DFT results

MoNb9 in P4/mmm, no. 123; DFT (r2SCAN); density of states within about 0.2 eV of the Fermi level: 1.332 states/eV per atom
MnFeGe in Pmmn, no. 59; rev-vdW-DF2+SOC; density of states within about 0.2 eV of the Fermi level: 0.611 states/eV per atom; largest spin moment on one atom: 2.833 μB; largest orbital moment on one atom, in size: 0.066 μB
CoNiW2P4 in P-3m1, no. 164, at 4.5 GPa; LDA (VWN); density of states within about 0.2 eV of the Fermi level: 0.317 states/eV per atom
TaPt in Pm-3m, no. 221; OFR2; density of states within about 0.2 eV of the Fermi level: 1.351 states/eV per atom; mean Fermi velocity: 4.503 10⁵ m/s
W2MoO6 in P-31m, no. 162; DFT (r2SCAN); density of states within about 0.2 eV of the Fermi level: 0.407 states/eV per atom
La3CdO in Pm-3m, no. 221; hybrid DFT (HSE06); density of states within about 0.2 eV of the Fermi level: 0.467 states/eV per atom
MgLa2CoCu in P4/mmm, no. 123, on the lattice of MgLa2CoAg; mBEEF; density of states within about 0.2 eV of the Fermi level: 0.642 states/eV per atom; largest spin moment on one atom: 0.000 μB
Ir2Ni2Ge3Si in Pm, no. 6; DFT (LDA); density of states within about 0.2 eV of the Fermi level: 0.269 states/eV per atom
Cu2CoAl3 in P4/mmm, no. 123; DFT (r2SCAN); density of states within about 0.2 eV of the Fermi level: 0.157 states/eV per atom; spin polarisation near the Fermi level: 27.86 %; largest spin moment on one atom: 0.880 μB
BaLaPd2P2 in P-3m1, no. 164; vdW-DF-cx; density of states within about 0.2 eV of the Fermi level: 0.265 states/eV per atom
SrMoPO2 in P4/mmm, no. 123, at 16 GPa; MS-B86bl; density of states within about 0.2 eV of the Fermi level: 0.285 states/eV per atom
SrCu2O3 in Cmmm, +1.5% uniaxial strain along [001]; DFT (LDA); density of states within about 0.2 eV of the Fermi level: 0.305 states/eV per atom
PdZrF6 in R-3, at 3 GPa; LDA (VWN); density of states within about 0.2 eV of the Fermi level: 1.071 states/eV per atom
Co5CuAl4 in P4/mmm, no. 123, at 2.5 GPa; DFT (PBEsol); density of states within about 0.2 eV of the Fermi level: 0.672 states/eV per atom; spin polarisation near the Fermi level: -35.92 %; largest spin moment on one atom: 0.362 μB
TaNb4Ru5 in P2/m, no. 10, at 5 GPa; DFT (r2SCAN); density of states within about 0.2 eV of the Fermi level: 0.616 states/eV per atom
Pt2NiCu5 in C2/m; DFT (PBEsol); density of states within about 0.2 eV of the Fermi level: 0.521 states/eV per atom